Computed values

1. amorphous InGaO_x (In/Ga = 2/1), Ga atom (bonded to 4 O; to 5 O without the defect; 2.92 Å from the defect) at interstitial H (charge +1; as a hydroxyl; nearest metals In at 2.5 Å, In at 2.6 Å, In at 2.8 Å, Ga at 2.9 Å and In at 3.0 Å): HSE06 on r²SCAN geometries (remark: such values missed their lab check; a learned potential made the glass; includes a lasting rearrangement of the glass) ⁷¹Ga quadrupole coupling constant (C_Q) -18.3 MHz
2. amorphous SiO2 on monolayer MoS2, S atom (bonded to 3 Mo at 2.37 to 2.38 Å; 2.8 Å from the defect's centre; 1.5 Å into the monolayer MoS2 from the interface) at an S vacancy with added 2 F (charge -1; spin moment 1 μB; 0.7 Å into the monolayer MoS2 from the interface) in a stack: r²SCAN ΔSCF on HSE06+D3(BJ) geometries (remark: atoms' shifts narrowly missed their lab check; one small model of the interface; the mean of any spin-split line; includes a wider rearrangement of the stack; atoms move off their sites) S 2p core-level shift from the average line within undefected single-layer MoS$_2$ -0.34 eV
3. Si$_2$Cl$_6$* dissociation into SiCl$_2$SiCl$_3$* and Cl* on Si-terminated Mo$_3$Si(110) with 5.9 preadsorbed Br atoms per nm², 1.35 nm² of surface per periodic cell: harmonic transition-state theory on rev-vdW-DF2 (remark: this method missed its lab check on clean surfaces' barriers; DFT didn't follow the whole path; may be too fast, as any rise to the separated fragments isn't counted) log10 of the forward rate coefficient in s⁻¹ at 200 °C -1.0, log10 of the forward rate coefficient in s⁻¹ at 300 °C 1.2, log10 of the forward rate coefficient in s⁻¹ at 400 °C 2.9, common logarithm of the reaction probability per surface collision from the gas phase at 300 °C, layer blocking not included -12.8
4. Ir(COD)(Cp)(ads) → Ir(cyclo[CCH$_2$CH$_2$CHCHCH$_2$CH$_2$CH])(Cp)(ads) + H(ads) on Ir(211), cod: 1,5-cyclooctadiene: r²SCAN+rVV10//rev-vdW-DF2 (remark: this method puts whole depositions too far uphill; an adsorbate's ring lies on the surface, and has nearly left its metal) ΔE$_{rxn}$ (species adsorbed separately) -1.60 eV
5. amorphous ZrSiO4, one triplet O2 molecule, at one cell's lowest site, centred 2.42 Å from the nearest atom of the undisturbed glass, closest contact O to O 2.60 Å: r²SCAN on r²SCAN+rVV10 geometries (remark: not checked against measurements; a learned potential made the glass; the search can miss sites where the gas takes an electron or reacts) E$_{sol}$ (vs. free gas, < 0 if bound) 0.32 eV
6. hcp Ru symmetric tilt grain boundary with boundary plane (11$\bar{2}$1) and tilt axis [1$\bar{1}$00], uniaxial strain along the GB normal at 0 K with no lateral strain, 40-site bicrystal supercell, shortest dimension 4.7 Å, 13 Å between GBs, E$_{cut}$ = 450 eV, zero strain at the clean bicrystal length, positive in tension: RPBE (remark: not fully relaxed) σ$_n$ at ε = 13.5% 20.3 GPa, σ$_n$ at ε = 15% 21.4 GPa
7. Y interstitial in a-TiO$_2$, in charge state +3, mean value across supercells: r²SCAN (remark: not checked against measurements; a learned potential made the glass; a lower path may be missing) ΔE‡ for 10 Å migration from the lowest-energy site 3.25 eV
8. short-circuited Al(111)/wurtzite AlN(0001)/Al(111) capacitor, 12 cation layers thick, fcc Al strained to match the film, abrupt interfaces, single domain: LDA on r²SCAN+rVV10 geometries (remark: not checked against measurements; an electrode reconstructed) out-of-plane electric field E$_{film}$ (negative if opposed to the polarization P) 0.3 MV/cm
9. pristine ($\bar{1}$11) facet of monoclinic-phase HfO$_2$, ordered monolayer of the thiol C6HF5S (R-SH → RS* + H*, R = pentafluorophenyl, H* on a surface anion), grafting density 3.44 molecules/nm², 3 per simulation cell: BEEF-vdW on rev-vdW-DF2 geometries (remark: not checked against measurements; protons moved, so the layer isn't quite the equation's product) energy of reaction per attached molecule starting from the unfunctionalised substrate and the gas (negative if downhill) -1.21 eV
10. SiO$_2$/Si$_{0.5}$Ge$_{0.5}$(001) strained to Si, Si atom (bonded to 3 O at 1.62 to 1.65 Å and 1 Si at 2.51 Å; 1.3 Å from the defect's centre; 5.3 Å into the amorphous SiO2 from the interface) at an O vacancy (charge 0; 4.5 Å into the amorphous SiO2 from the interface) in a stack: PBEsol ΔSCF on HSE06 geometries (remark: atoms' shifts narrowly missed their lab check; one small model of the interface; the alloy is an ordered stand-in; a final state kept from drawing electrons into an empty level; the frozen core made Si's shifts 12% too large in test molecules) XPS binding-energy shift of Si 2p from the same atom's defect-free value -0.54 eV, initial-state part of the defect-induced Si 2p BE shift (same atom, with vs. without the defect) 0.02 eV, final-state term of ΔE$_B$(Si 2p) relative to the same atom in the defect-free model -0.56 eV
11. monoclinic Ga$_2$O$_3$, beryllium–vacancy defect pair (BeGa–VO), Ga site with 4 O neighbours at a mean 1.84 Å and O site with 3 Ga neighbours at a mean 1.91 Å, magnetic moment 1 μ_B at q = 0 and 0 μ_B at q = -1, metastable configuration at q = -1: HISS (remark: one charge is never the lowest (negative U); such values missed their lab check) optical ionization energy (vertical) for electron detrapping from charge -1 3.10 eV
12. (Ga, Lu) co-doped layered hexagonal AlN with 16.7% Ga and 16.7% Lu on the cation sites, layers held flat, fully relaxed Al$_{32}$Ga$_8$Lu$_8$N$_{48}$ supercell, one special quasi-random structure: HSE06 on r²SCAN+rVV10 geometries (remark: not checked against measurements) energy relative to the wurtzite phase 239.2 meV per formula unit
13. β-phase Si$_3$N$_4$ (0001) surface with areal densities of 6.0 NH$_2$/nm² and 6.0 NH/nm², band of the symmetric N-H stretch of weakly hydrogen-bonded NH2 bonded to Hf and Si (one mode per cell) at the reacting site before the step N-Hf(NH2)(NEtMe)2* + NH3 → N-Hf(NH2)2(NEtMe)* + HNEtMe (earlier: Hf(NEtMe)4 binds at N-H and loses NEtMe as HNEtMe, then NH3 replaces the grafted group's NEtMe with NH2, releasing HNEtMe), cell covering 1.5 square nanometres: rev-vdW-DF2 bond length averaged over the stretching bonds 1.027 Å
14. the reaction CHC(C)NH* → CHC(C)N* + H* on Co/Si-terminated CoSi2(110): rev-vdW-DF2 breaking N-H bond distance at the TS 1.49 Å, magnitude of the TS imaginary frequency with the slab atoms held fixed 1111 cm⁻¹, Bader charge on the adsorbate in the transition state (net) -3.10 e, change in forward activation energy on including zero-point energy -0.17 eV
15. (OH + H)/Si$_{0.5}$Ge$_{0.5}$(100) (one Si–OH and one Ge–H per dimer, alternate sides of the row), etch step (*Ge)2(*GeH)Si(OH) + HF(g) + HF(g) → (*Ge)2(*GeH)SiF + HF(g) + H2O(g) (HF replacing OH, with a second HF as the proton's relay), site: Si, initial bonds: O 1.66 Å, Ge 2.39 Å, Ge 2.39 Å, Ge 2.46 Å, bond broken: 1.66 Å, cell area: 1.22 nm²: HSE06-D3(BJ)//r²SCAN+rVV10 with a CCSD(T) cluster correction (remark: r2SCAN+rVV10 missed its lab check on barriers; one random arrangement of the alloy) activation energy E$_a$ with respect to the adsorbed reactant state 1.25 eV, overall energy barrier (largest increase from any state to a subsequent one, including desorption) 1.25 eV
16. tetragonal P42/nmc HfO$_2$ with Sc and P substituting 3.12% and 3.12% of the cations, respectively, fully relaxed Hf$_{30}$ScPO$_{64}$ supercell, one special quasi-random structure: r²SCAN (remark: not checked against measurements) min(a$_{pc}$, b$_{pc}$, c$_{pc}$) 5.059 Å, intermediate edge length of the pseudocubic cell 5.062 Å, max(a$_{pc}$, b$_{pc}$, c$_{pc}$) 5.196 Å
17. Si vacancy near the SiO$_2$/Si$_{0.75}$Ge$_{0.25}$(110) interface (Si$_{0.75}$Ge$_{0.25}$ strained to Si), 6.5 Å from interface 2 on the Si$_{0.75}$Ge$_{0.25}$ side, at a site with 2 Ge and 2 Si nearest neighbours: HISS (remark: one site in one model; a nearby site is lower; a lower state of another sort isn't counted; the same calculation in HSE06 missed its lab check) U_eff (q = -1) 0.48 eV
18. CH$_4$ on the (100) surface of rhodium: rev-vdW-DF2 zero-point energy change on adsorption (ΔZPE) 0 eV, net adsorbate charge (Bader partitioning of the electron density) -0.01 e, Δφ on adsorption at 1.16 nm² per adsorbate -0.18 eV, upper end of the adsorbate's harmonic vibrational spectrum 3061 cm⁻¹
19. zinc-blende GaAs (space group F-43m), interstitial Ti, charge +2, spin 1, about C3v symmetry, nucleus: Ga with 4 As at 2.36 to 2.53 Å and 1 Ti at 2.71 Å, 2.71 Å from the atom with the most spin: HSE (remark: the isotropic part lacks core polarization) A$_{iso}$(⁶⁹Ga) -11.8 MHz, anisotropic part (A∥ − a$_{iso}$)/2 of the ⁶⁹Ga hyperfine interaction 0.19 MHz
20. amorphous GaZnO_x (Ga/Zn = 1/2), Zn atom (with a share of the trapped electrons; neighbours O at 1.88 and 1.99 Å; nearest metal Zn at 2.40 Å; 1.77 Å from the defect) at an O vacancy holding one H (charge -1; as H on metal; the missing O was bonded to 1 Ga and 3 Zn; nearest metals Zn at 1.8 Å, Zn at 1.9 Å, Zn at 1.9 Å, Ga at 2.3 Å and Zn at 3.2 Å): r²SCAN ΔSCF (remark: not checked against measurements; a learned potential made the glass; metals trap two of the electrons, and in HSE06 such forms are almost never as stable as charge +1; without the cell's charged background, about 0.2 eV higher per unit of positive charge) Zn 2p XPS binding energy shift vs. the mean over Zn atoms in the defect-free film -0.06 eV
21. underdense amorphous InGaZnO$_4$ of density 5.53 g/cm³, Zn atom (neighbours O at 1.87 and 1.98 Å; H at 1.59 Å; nearest metal Zn at 2.64 Å; 1.59 Å from the defect) at an O vacancy holding one H (charge -1; as H on metal; the missing O was bonded to 1 Ga and 2 Zn; nearest metals Zn at 1.2 Å, Zn at 1.8 Å, Ga at 1.9 Å, Zn at 3.3 Å and Ga at 3.8 Å): r²SCAN (remark: such values missed their lab check; a learned potential made the glass; it may ionize in a larger cell; metals trap two of the electrons, and in HSE06 such forms are almost never as stable as charge +1) ⁶⁷Zn quadrupole coupling constant (C_Q) 46.4 MHz, EFG asymmetry parameter η 0.70
22. bilayer of GaSe-type GaInS2 (S-In-Ga-S from the bottom) on SnSe2 sliding from AbC AccA to AbC BaaB stacking, bottom-up stacking notation, uppercase anions, strained into a commensurate 1×1 cell: r²SCAN+rVV10 (remark: not checked against measurements; the shear stress is rough) peak shear stress between the layers when sliding away from AbC AccA stacking 301 MPa
23. ZrO$_2$ (polar orthorhombic, No. 29) doped with Y and Mo on 6.25% and 3.12% of the cation sites respectively, fully relaxed Zr$_{29}$Y$_2$MoO$_{64}$ supercell, one special quasi-random structure: GGA-PBEsol (remark: not checked against measurements) average high-frequency dielectric constant ε$_∞$ 5.59
24. a-SiO$_2$ with OH:Si = 1:6 (Si$_{36}$O$_{75}$H$_6$ cell), one NO molecule, closest guest–host pair N···O at 2.58 Å, in one cell's bottleneck centred 2.35 Å from the nearest atom of the glass without the guest: r²SCAN on r²SCAN+rVV10 geometries (remark: not checked against measurements; the glass is a bond-switching model; the search can miss sites where the gas takes an electron or reacts) energy barrier for permeation from the gas phase to the highest saddle point on the most favourable path through the glass 0.31 eV, diffusion barrier (highest point on the lowest-barrier path through the glass, relative to the lowest-energy site) 0.48 eV
25. tetragonal Ti$_2$N (space group No. 136), rhodium substitutional on titanium (RhTi): r²SCAN local magnetic moment on Rh 0 Bohr magnetons, Ω$_{rel}$ -1.1 Å3, shortest rhodium-nitrogen distance 2.05 Å
26. isolated slab with 6 metal-atom layers built from bulk antipolar Pbca ZrO$_2$ in the (100) orientation, reference cell for hkl: 10.1 × 5.3 × 5.1 Å, adsorbate loading per face: 1 HF per 27 Å²: LDA on r²SCAN+rVV10 geometries (remark: not checked against measurements; the bare film is only metastable) integral adsorption energy per HF, starting from the uncovered film (negative for exothermic uptake) -2.486 eV
27. bixbyite In$_2$O$_3$ (space group No. 206), aluminum–molybdenum defect pair (AlIn–MoIn), energetically preferred configuration in each charge state: DD-r²SCAN (remark: not checked against measurements) relaxation volume for q = +3, E$_F$ at the VBM -9.5 Å3, relaxation volume for q = +3, E$_F$ at the CBM 7.6 Å3, lowest (most negative or least positive) strain derivative of the formation energy among defect orientations, (001) biaxial tension, charge state +3, Fermi level at the valence band maximum 98 meV/%, biaxial strain coefficient of the defect formation energy ((001) plane, tensile positive), highest value over all orientations, charge state +3, Fermi energy at the valence-band edge 128 meV/%, rate of change of the formation energy with uniaxial-stress tensile strain along [110], q = +3, Fermi energy at the valence band edge, lowest value over orientations 13 meV/%, max. dE_f/dε over orientations (uniaxial stress ∥ [110], tensile ε > 0, q = +3, E$_F$ = E$_{VBM}$) 76 meV/%
28. OH-terminated amorphous SiO$_2$ (4.1 OH nm⁻²), band of the C-C stretch of CH3 bonded to C (mixed with the rock of CH3 bonded to C; the higher in wavenumber of 2 such; 2 modes per cell) at the reacting site after the step O-H* + O-Hf(NEtMe)3* → (O)2Hf(NEtMe)2* + HNEtMe (earlier: Hf(NEtMe)4 binds at O-H and loses NEtMe as HNEtMe), cell covering 1.5 square nanometres: rev-vdW-DF2 (remark: one small patch, and a learned potential made the glass; the product may have lower forms) bond length averaged over the stretching bonds 1.530 Å
29. Pca21-phase ZrO$_2$ doped with 3.12% La and 3.12% Sc (cation-site basis) and containing 1.56% compensating O vacancies (O-site basis), fully relaxed Zr$_{30}$LaScO$_{63}$ supercell, one special quasi-random structure: r²SCAN+rVV10 mean Bader net atomic charge on lanthanum 2.12 e, mean Bader net atomic charge on zirconium 2.68 e, mean Bader net atomic charge on scandium 2.14 e, mean Bader net atomic charge on oxygen -1.35 e
30. amorphous InGaO_x (In/Ga = 1/5), O atom (neighbours Ga at 1.88 Å (which has 4 O), Ga at 1.89 Å (5 O), Ga at 1.91 Å (5 O)), pristine, quenched model 5, 1 eV broadening, energies calibrated against the measured ZnO peak: r²SCAN with a full core hole (remark: not checked against measurements; a learned potential made the glass) O K-edge peak absorption cross section (single peak) 1.54 Mb
31. amorphous InZnO_x (In/Zn = 1/5), O atom (bonded to 1 In and 3 Zn; 3.36 Å from the defect) at an O vacancy holding two H (charge 0; as two H on metals; the missing O was bonded to 2 In and 2 Zn; nearest metals Zn at 2.1 Å, Zn at 2.1 Å, In at 2.2 Å, In at 2.8 Å and Zn at 3.2 Å): HSE06 on r²SCAN geometries (remark: such values missed their lab check; a learned potential made the glass) nuclear quadrupole coupling constant C_Q of ¹⁷O 2.31 MHz
32. wurtzite AlN, nickel substitutional on aluminum (NiAl), charge +1, spin 1, about C3v symmetry, nucleus: Al with 4 N at 1.89 Å, 5.03 Å from the atom with the most spin: HSE (remark: may be spin-contaminated; the isotropic part lacks core polarization) isotropic hyperfine parameter a for ²⁷Al -1.55 MHz, ²⁷Al anisotropic hyperfine constant b (A∥ = a + 2b) 0.04 MHz